* polar Pca2_1 Hf₀.₅Zr₀.₅O₂(001) slab between the (110) faces of two tungsten electrodes shorted together, 8 cation layers, chemically ordered alloy, body-centered cubic W strained into lattice match with the film, sharp-interface monodomain model, P relative to Fm-3m fluorite, top-interface O excess of 1/2 per terminating cation, polarized from top to bottom: RPBE on r2SCAN+rVV10 geometries (remark: not checked against measurements) Φn(top interface) − Φn(stoichiometric top interface) 0.05 eV
* wurtzite Al₀.₆₇Sc₀.₃₃N(0001) capacitor with short-circuited Al(111) electrodes, 8 cation planes thick, ordered alloy with zigzag chains of the rarer cation, fcc Al strained to fit the film, abrupt single-domain model, with 1/3 H added for each outermost cation at its top interface, polarized toward the top interface: LDA on r2SCAN+rVV10 geometries (remark: not checked against measurements; an electrode reconstructed; an electrode reconstructed in the reference capacitor) Φn(top interface) − Φn(stoichiometric top interface) -0.22 eV
* SrRuO₃/t-PbTiO₃ (P4mm)/SrRuO₃ (001) junction with RuO₂-terminated electrodes at zero bias (short circuit), 17 cation planes thick, ending in PbO, cubic perovskite SrRuO3 strained to fit the film, abrupt single-domain model, with Ba in place of all the outermost cations at its top interface, polarized toward the top interface: r2SCAN+rVV10 (remark: not checked against measurements; carriers spilled into the film in r2SCAN+rVV10, so barriers and fields reflect a pinned band edge, not the interface; a band edge is near the Fermi level in r2SCAN+rVV10, so carriers may spill into the film in the reference capacitor) Φn(top interface) − Φn(stoichiometric top interface) -0.30 eV
* T-phase (P4mm) PbTiO₃ (001) layer between two grounded Pt (001) contacts, 17 cation planes thick, ending in PbO, fcc Pt strained to fit the film, abrupt single-domain model, with Sr in place of all the outermost cations at its top interface, polarized toward the top interface: TASK on r2SCAN+rVV10 geometries (remark: not checked against measurements; carriers spilled into the film in r2SCAN+rVV10, so barriers and fields reflect a pinned band edge, not the interface) Φn(top interface) − Φn(stoichiometric top interface) -1.38 eV
* a shorted capacitor of polar (Pca21) Hf0.5Zr0.5O2 (001) between Ti-ended TiN(111) electrodes, 8 cation planes thick, ordered alloy, rock-salt TiN strained to fit the film, abrupt single-domain model, polarization counted from cubic fluorite, with 1/6 O removed for each outermost cation at its top interface, polarized toward the top interface: RPBE on r2SCAN+rVV10 geometries (remark: not checked against measurements; a band edge is near the Fermi level in r2SCAN+rVV10, so carriers may spill into the film; the reference film became distorted at an interface) Φn(top interface) − Φn(stoichiometric top interface) -0.19 eV
* wurtzite Al₀.₆₇Sc₀.₃₃N(0001) capacitor with short-circuited Mo(110) electrodes, 8 cation planes thick, ordered alloy with zigzag chains of the rarer cation, bcc Mo strained to fit the film, abrupt single-domain model, with 2/3 N added for each outermost cation at its top interface, polarized toward the top interface: r2SCAN+rVV10 (remark: not checked against measurements) Φn(top interface) − Φn(stoichiometric top interface) 0.21 eV
* polar Pca2_1 Hf₀.₅Zr₀.₅O₂(111) slab between the (0001) faces of two ruthenium electrodes shorted together, 6 cation planes thick, ordered alloy, hcp Ru strained to fit the film, abrupt single-domain model, polarization counted from cubic fluorite, with W in place of all the outermost cations and 1 O added for each outermost cation at its top interface, polarized away from the top interface: PBEsol on r2SCAN+rVV10 geometries (remark: not checked against measurements; the film became distorted at an interface) Φn(top interface) − Φn(stoichiometric top interface) -0.05 eV
* polar Pca2_1 Hf₀.₅Zr₀.₅O₂(001) slab between the (110) faces of two molybdenum electrodes shorted together, 8 cation layers, chemically ordered alloy, body-centered cubic Mo strained into lattice match with the film, sharp-interface monodomain model, P relative to Fm-3m fluorite, top-interface O excess of 1/6 per terminating cation, polarized from top to bottom: r2SCAN+rVV10 (remark: not checked against measurements) Φn(top interface) − Φn(stoichiometric top interface) -0.17 eV
* a shorted capacitor of tetragonal (P4mm) BaTiO3 (001) between RuO2-ended SrRuO3(001) electrodes, 17 cation planes thick, ending in BaO, cubic perovskite SrRuO3 strained to fit the film, abrupt single-domain model, with Ca in place of all the outermost cations at its top interface, polarized toward the top interface: TASK on r2SCAN+rVV10 geometries (remark: not checked against measurements; sensitive to spin; sensitive to spin in the reference capacitor) Φn(top interface) − Φn(stoichiometric top interface) 0.05 eV
* wurtzite Al₀.₆₇Sc₀.₃₃N(0001) capacitor with short-circuited Pt(111) electrodes, 8 cation planes thick, ordered alloy with zigzag chains of the rarer cation, fcc Pt strained to fit the film, abrupt single-domain model, with 2/3 N added for each outermost cation at its top interface, polarized toward the top interface: PBEsol on r2SCAN+rVV10 geometries (remark: not checked against measurements) Φn(top interface) − Φn(stoichiometric top interface) -0.01 eV